1. Cr2CoB2 [P4/mbm, No. 127]: optB88-vdW electronic DOS in a window of about ±0.4 eV centered on the Fermi energy 1.008 states/eV per atom, spin polarization near EF -17.52 %, maximum local spin moment 0.451 μ_B